DFT results

1. Ba5Sr4 [I4/mmm], (100) surface, 7.2 Å film: HSE06 hybrid DFT density of states within about 0.2 eV of the Fermi level 1.238 states/eV per atom